Computed values

amorphous SiO2 with 4.1 OH per nm², reaction O-H* + Hf(NMe2)4 → O-Hf(NMe2)3* + HNMe2 (Hf(NMe2)4 = tetrakis(dimethylamido)hafnium) at a full inhibitor layer of butylphosphonic acid (bound by BuPO3H2 + OH* → PC4H10O3* + H2O; 3.4 per nm²), less one molecule per cell,, 1.45 nm² cell by HSE06-D3(BJ)//r²SCAN+rVV10 (remark: not checked against measurements; a higher saddle may lie on the way; an unconfirmed saddle; one patch of a glass that a learned potential made; the slab has a lower form) => apparent activation energy relative to the separated reactants -0.94 eV, activation barrier from the adsorbed state 0.44 eV
bare tungsten(110), reaction [C2H5O]* + HfCp(NMe2)3 → NMe2* + [C2H5O]Hf(C5H5)(NMe2)2 (HfCp(NMe2)3 = (cyclopentadienyl)tris(dimethylamido)hafnium) at a full inhibitor layer of ethanol (bound by EtOH → C2H5O* + ½ H2; 6.7 per nm²), supercell area of 1.48 nm² by optB88-vdW//r²SCAN+rVV10 (remark: not checked against measurements; an inhibitor lifts off the surface, over an unknown barrier; from a constrained structure, not a true saddle) => apparent activation energy relative to the separated reactants 3.88 eV, activation barrier from the adsorbed state 4.85 eV